We ran rev-vdW-DF2 on SiCl3N(C(CH3)(NCH3))(CH3)* on Ni-terminated δ-Ni2Si(100) (b < a < c setting) (remark: a lower, chelated state may have been missed; some starts fell apart, so it may be short-lived) and found that its d(N_ads–Ni_surf), shortest is 1.98 Å, its d(Cl_ads–Ni_surf), shortest is 2.36 Å, its largest C-N bond length inside the adsorbate is 1.48 Å, its length of the C–C bond in the adsorbed state is 1.50 Å, its d(N–Si) in the adsorbate is 1.73 Å and its largest Si-Cl bond length inside the adsorbate is 2.08 Å.
We ran rev-vdW-DF2 on the CH3CH(CH3)NCHCNC(CH3)CH3 adsorbate on Ni(111) and found that its d(N_ads–Ni_surf), shortest is 1.91 Å, its d(C_ads–Ni_surf), shortest is 1.89 Å, its max. C-C bond length (adsorbate) is 1.53 Å and its largest C-N bond length inside the adsorbate is 1.50 Å.